compound  symmetry  case  method  remark  result
amorphous SiO2 with 4.1 OH per nm²  -  band of the rock of CH2 bonded to two C (mixed with the rock of CH3 bonded to C; one mode per cell) at the reacting site before the step O-H* + O-Ru(EtCp)* → (O)2Ru* + EtCpH (earlier: Ru(EtCp)(dmpd) binds at O-H and loses dmpd as Hdmpd; dmpd = 2,4-dimethylpentadienyl), 1.5 nm² cell  PBEsol  not checked against measurements; one small patch, and a learned potential made the glass  surface-normal component of the infrared intensity per cell 0.5 km/mol
breaking of the Si-O bond in a cluster model of SiO$_2$, Si(OH)$_2$F-OSiH$_3$, by H$_3$PO$_4$ with H$_3$O⁺ participation in the aqueous phase  -  3 further explicit waters, etchant at 1 mol/L, its parts already together, an alternative to the lowest path found, associative path  LC-ωPBE-D3(BJ)/SMD//B3LYP-D4  this method missed its lab check  effective activation Gibbs energy at 25 °C (maximum rise above the lowest preceding minimum, reactants included) 72.6 kJ/mol
N on O's site with added H near the interface of amorphous HfO2 on amorphous In2O3  -  2.3 Å into the amorphous In2O3 from interface 1  HSE06  one site in one model; the passivant doesn't stay bonded at the defect; this method missed its lab check  isotropic O-17 hyperfine coupling constant of the atom with the largest spin density, charge state +4 -37.6 MHz
elementary step SiH$_4$* → SiH$_3$* + H* on CoSi(100) (Co/Si termination, Si precoverage 13.7 nm⁻²)  -  1.17 nm² cell  rev-vdW-DF2  -  Si-H separation at the saddle point for the dissociating bond 1.69 Å; rigid-slab imaginary frequency at the first-order saddle point, given as a positive number 344 cm-1; net QTAIM charge on the adsorbate in the transition state -0.20 e; ΔZPE‡ (forward) -0.07 eV
m-HfO$_2$  -  complex formed by an In substitutional on Hf and Cu in an interstitial position, charge 0  r2SCAN  -  Bader partial charge q on one oxygen atom lying 5.7 Å from the defect center -1.35 e
wurtzite GaN with 33.3% Gd on the cation sublattice  -  (0001) film at -3% biaxial strain, one quasi-random Ga32Gd16N48 cell, lowest unconstrained path found for polarization reversal in 48 formula units  PBEsol  not checked against measurements  transition-state energy for polarization switching, relative to the initial polar state 45.6 meV per formula unit
cubic Sc$_2$O$_3$  Ia$\bar{3}$, #206  H in an interstitial position, net spin 1 μB at charge 0 and 0 μB at charge -1  DD-r2SCAN  one charge is never the lowest (negative U); such values missed their lab check  emission bandwidth at 0 K for electron capture by a center of charge 0 0.70 eV; PL band width W(0 K) for hole capture by the -1 state 0.63 eV
the transition state in the aqueous cleavage of the Zr-N bond of Zr(OH)3-NH2 (a cluster model of the oxidised surface of a nitride of Zr) by acid hydrolysis with H3O⁺  -  3 further explicit waters, etchant at 1 mol/L, hydrolysis; at this point: Zr-N breaks and H transfer  ωB97M-V/SMD//B3LYP-D4  -  Wiberg bond index of the Zr–N bond to the leaving group 0.12; IAO charge on the central Zr atom 1.73 e; IAO atomic charge on the departing N atom -0.84 e
α-Al$_2$O$_3$ (0001) (hydroxylated, bridging OH: 15.3 nm⁻²)  -  C atom (in CH3In; bonded to 3 H and In) of the adsorbed product of the step O-H* + O-InMe2* → (O)2InMe* + CH4 (earlier: InMe3 binds at O-H and loses Me as CH4), coverage 0.73 per nm²  r2SCAN+rVV10  the product may have lower forms  C-H bond distance 1.09 Å; C-In bond distance 2.14 Å; z − z(top heavy atom of the adsorbate-free surface) 3.2 Å
monoclinic ZrO$_2$  P2$_1$/c, #14  Pd substitutional on Zr, charge -1, spin 1/2, about C1 symmetry, nucleus: Zr with 7 O at 2.00 to 2.32 Å, 3.94 Å from the atom with the most spin  r2SCAN on HSE06 geometries  -  Voronoi spin population of the atom 0.012 electrons
tetragonal CuAl$_2$  I4/mcm, #140  Sb diffusion by exchange with a vacancy, on Al's site, paired with a vacancy of Al  PBEsol on r2SCAN geometries  not checked against measurements  E$_b$(solute–vacancy), with E$_b$ > 0 for attraction 0.27 eV
isolated B adatom on the clean (010) surface of NiSi (space group Pnma, shortest axis b)  -  -  transition-state theory on rev-vdW-DF2 with r2SCAN+rVV10's prefactor  the same calculation in r2SCAN+rVV10 missed its lab check on barriers; a lower route may have been missed; it lies within the top layers, so is no ordinary adatom; probably depends on the cell's size; the thin slab distorts; the surface is metastable, as it has a lower form  adatom hop rate per path along the easy diffusion direction at 25 °C 18 s⁻¹; adatom hop rate per path along the easy diffusion direction at 100 °C 4300 s⁻¹; adatom hop rate per path along the easy diffusion direction at 250 °C 2.2e+06 s⁻¹; adatom hop rate per path along the easy diffusion direction at 400 °C 6.8e+07 s⁻¹
hexagonal GaN  -  complex formed by a Mg substitutional on Ga and a P substitutional on N, charge 0, spin 1/2, about C3v symmetry, nucleus: Ga with 3 N at 1.92 to 1.95 Å and 1 P at 2.23 Å, 2.23 Å from the atom with the most spin, mean of 3 alike  DD-PBE0 on HSE06 geometries  the isotropic part lacks core polarization  ⁶⁹Ga isotropic hyperfine coupling -41.3 MHz; dipolar hyperfine coupling T(⁶⁹Ga) (A∥ = A$_{iso}$ + 2T) 3.48 MHz
2H-WSe2  P63/mmc  Cl on Se's site next to N on Se's site, 2H polytype, at the measured lattice, charge 0, C3v symmetry, local vibrational mode: the 2nd highest of 3  PBEsol  -  wave number within the harmonic approximation 571 cm-1
indium zinc oxide (amorphous, 1 In per 5 Zn)  -  O atom (of a hydroxyl; neighbours Zn at 1.97 Å (which has 5 O), Zn at 2.05 Å (5 O), Zn at 2.09 Å (5 O); H at 0.969 Å; 0.97 Å from the defect) at interstitial H (charge +1; as a hydroxyl; nearest metals Zn at 2.4 Å, Zn at 2.5 Å, Zn at 2.5 Å, Zn at 2.6 Å and Zn at 2.6 Å)  r2SCAN  such values missed their lab check; a learned potential made the glass; includes a lasting rearrangement of the glass  ¹⁷O NMR quadrupolar coupling parameter C_Q -6.63 MHz; η$_Q$ 0.11
hexagonal Ru  P6$_3$/mmc, #194  cleavage fracture on a (0001) plane decorated with Ta_Ru substitutional defects, 3.95 Ta per nm² or 1 per 4 primitive cells of the plane, neutral cell, cut between atomic planes 2.13 Å apart  r2SCAN  not checked against measurements  ideal work of separation to form two relaxed surfaces 5.70 J/m2
InF$_3$ (01$\bar{1}$2)  -  ligand transfer F* + GaCl3 → Cl* + GaFCl2, which hands Cl to a top In atom (originally bonded to 6 F), 1.17 nm² cell  rev-vdW-DF2//r2SCAN+rVV10  r2SCAN+rVV10 missed its lab check on barriers; a higher saddle may lie on the way  intrinsic barrier from the adsorbed state 0.76 eV; transition-state energy vs. reactants at infinite separation -0.72 eV; reverse activation barrier relative to the adsorbed products 0.09 eV
amorphous In-Ga-Zn-O (In:Ga:Zn = 3:2:1)  -  O atom (bonded to 1 In, 1 Ga and 1 Zn at 1.79 to 2.06 Å), defect-free, quenched sample 6  HSE06 on r2SCAN geometries  such values missed their lab check; a learned potential made the glass; the sign means little, as η is near 1  ¹⁷O NMR quadrupolar coupling parameter C_Q -3.63 MHz
bare rutile GeO2(110)  -  ordered monolayer of the thiol C10H5F17S (R-SH → RS* + H*, R = 1H,1H,2H,2H-perfluorodecyl, H* on a surface anion), 2.8 molecules per nm², 1 per cell  rev-vdW-DF2  this kind of calculation missed its lab check; sensitive to the slab's thickness; such changes were mostly too negative  work function shift ΔΦ on coating (vacuum-level step, excluding band bending) -0.75 eV
Ge(110) with a single hydrogen atom chemisorbed on each first-layer germanium atom  -  etch step (*Ge)(*GeH)2GeF + HF(g) + HF(g) → (*GeH)2GeF2 + *GeH + HF(g) (HF breaking the Ge-Ge back bond, with a second HF as the proton's relay), 1.36 nm² cell  r2SCAN+rVV10  -  vibrational zero-point term in the energy of co-adsorption of both unreacted molecules 0.14 eV; ZPE contribution to the overall reaction energy (reactants and products both separated) 0.00 eV
gaseous Pd(PF3)3  -  name: tris(trifluorophosphine)palladium  binary-encounter-Bethe (BEB) theory on G0W0 levels//ωB97X-D3(BJ)  not checked against measurements  σ$_{ion}$ (total, electron impact, 70 eV) 22.5 Å²; σ$_{ion}$ (total, electron impact, 100 eV) 23.7 Å²; σ$_{ion}$ (total, electron impact, 200 eV) 21.2 Å²; σ$_{ion}$ (total, electron impact, 500 eV) 13.7 Å²; σ$_{ion}$ (total, electron impact, 1000 eV) 8.69 Å²
F on N's site with added H near the interface of Al2O3 on GaN(0001)  -  6.2 Å into the GaN from interface 1, the Ga face, (0001), of GaN against Al2O3  HSE06  one site in one model; its depth differs with its charge; not checked against measurements  binding energy of H relative to a free H atom (positive if bound), charge state +2 before and after binding -0.08 eV
amorphous In-Ga-Zn-O (In:Ga:Zn = 1:1:4)  -  O atom (bonded to 2 Ga and 1 Zn; 2.69 Å from the defect) at an O vacancy (charge 0; the missing O was bonded to 2 Ga and 2 Zn; nearest metals Ga at 1.5 Å, Ga at 1.6 Å, Zn at 2.5 Å, Zn at 2.8 Å and Zn at 3.3 Å)  LAK on r2SCAN geometries  such values missed their lab check; a learned potential made the glass; includes a lasting rearrangement of the glass  ¹⁷O NMR quadrupolar coupling parameter C_Q 5.38 MHz
free-standing rutile (P42/mnm) TiO$_2$(110) slab with 6 cation layers  -  2×1 cell, bare, doped with 2 Dy for Ti and 1 O vacancy per 38 Å² cell, dopants in the outermost cation layer  r2SCAN+rVV10  this method missed its lab check; includes a lasting rearrangement of the host  Dy segregation energy relative to the film centre, negative when favourable -0.502 eV per Dy
near-interfacial nitrogen vacancy in the Si$_2$N$_2$O/Si(001) system  -  2.4 Å into the amorphous Si2N2O from interface 1, at a site bonded to 3 Si, Fermi level at the VBM of Si, against N2 molecules  HISS  one site in one model; the defect moves or rebonds away from this site; not checked against measurements  formation energy, charge state +1 2.61 eV
zircon-type ZrSiO$_4$  -  complex formed by a La substitutional on Zr and H in an interstitial position, charge +2, spin 1, about C1 symmetry, nucleus: La with 8 O at 2.32 to 2.48 Å and 1 H at 2.67 Å, part of the defect, 4.73 Å from the atom with the most spin  HSE06  the defect's images may have set the spin's place; the isotropic part lacks core polarization  ¹³⁹La Fermi contact hyperfine coupling 21.4 MHz; anisotropic ¹³⁹La hyperfine coupling constant b (A∥ = a + 2b) 7.77 MHz
dissociation of adsorbed CH$_3$NC(CH$_3$)NCH into adsorbed CH$_2$NC(CH$_3$)NCH and H on the Al/Ru-terminated RuAl(110) surface  -  -  harmonic transition-state theory on rev-vdW-DF2  this method missed its lab check on barriers  200 °C forward rate constant, log10(k/s⁻¹) 6.5; 300 °C forward rate constant, log10(k/s⁻¹) 7.5; 400 °C forward rate constant, log10(k/s⁻¹) 8.3; log10 of the reverse rate constant in s⁻¹ at 300 °C, per site at unit coverages 6.6
hexagonal MoP  P$\bar{6}$m2, #187  WC-type structure, in shear on (0001) along [2-1-10], other stresses relaxed  r2SCAN  -  bond distance r_Mo–P (bond with the largest elongation, shear strain 0%) 2.453 Å; bond distance r_Mo–P (bond with the largest elongation, shear strain 1.4%) 2.469 Å; bond distance r_Mo–P (bond with the largest elongation, shear strain 3.5%) 2.493 Å; bond distance r_Mo–P (bond with the largest elongation, shear strain 7%) 2.536 Å; bond distance r_Mo–P (bond with the largest elongation, shear strain 10.5%) 2.583 Å; bond distance r_Mo–P (bond with the largest elongation, shear strain 14%) 2.635 Å
gallium zinc oxide (amorphous, 1 Ga per 2 Zn)  -  Zn atom (bonded to 4 O; to 5 O without the defect; 2.64 Å from the defect) at interstitial H (charge -1; as a hydroxyl; nearest metals Zn at 2.5 Å, Ga at 2.5 Å, Zn at 2.6 Å, Zn at 2.7 Å and Zn at 3.0 Å)  r2SCAN  not checked against measurements; a learned potential made the glass; metals trap two of the electrons, and in HSE06 such forms are almost never as stable as charge +1; includes a lasting rearrangement of the glass; without the cell's charged background, about 0.2 eV higher per unit of positive charge; with the core hole its sign may differ  Zn 1s binding energy shift in the initial-state approximation, relative to the Zn mean in the pristine film 0.17 eV; Zn 1s BE shift (initial state only, same atom, defective minus pristine) 0.33 eV
amorphous In-Ga-Zn-O (In:Ga:Zn = 4:1:1)  -  O atom (bonded to 1 In, 1 Ga and 1 Zn; 3.97 Å from the defect) at interstitial H (charge -1; as H on metal; nearest metals In at 1.9 Å, In at 2.0 Å, In at 2.7 Å, In at 2.9 Å and In at 3.5 Å)  HSE06 on r2SCAN geometries  such values missed their lab check; a learned potential made the glass; usually not the lowest form at this charge  ¹⁷O NMR quadrupolar coupling parameter C_Q 4.34 MHz
180° domain wall on (010) in ferroelectric orthorhombic Pca2_1 HfO$_2$ with La substituted for Hf at the wall  -  with the tetragonal pattern reversed and the polar layers in register, which is locally Pbca, at -2% biaxial strain across the polar axis, charge -1, defect at (0, 0, 0) of the non-polar parent's cell, one defect per 52 Å² of wall  LDA on r2SCAN+rVV10 geometries  not checked against measurements; uncorrected for its images' field, which can attract the wall  defect binding energy at the domain wall, where positive values favor binding 0.067 eV; absolute energy difference between the two domains 0.000 eV
reaction 5 MoF5(g) + 34/3 SiH3CH3(g) → Mo5Si3(s) + 25/3 SiF3CH3(g) + 31/2 H2(g) + 3 CH4(g)  -  -  RPBE//rev-vdW-DF2  this method missed its lab check, putting depositions too far uphill  ΔE$_{el}$ for the reaction -31.52 eV; reaction free energy ΔG(T = 200 °C, p$_i$ = 1 bar for each gas) -35.48 eV; reaction free energy ΔG(T = 300 °C, p$_i$ = 1 bar for each gas) -36.25 eV; reaction free energy ΔG(T = 400 °C, p$_i$ = 1 bar for each gas) -37.06 eV